DFT results

crystal	symmetry	system	method	remark	result
tetragonal GeSi$_{2}$	I$\bar{4}$m2, no. 119	-1.2% [001] uniaxial strain	DFT (LDA)	-	average volume per atom 20 A^3/atom
tetragonal CsRbAgCl$_{7}$	I$\bar{4}$m2, no. 119	-	DFT-PBEsol	doubtful	⟨ε$_{∞}$⟩ 6.102; static refractive index n(0) averaged over directions 2.470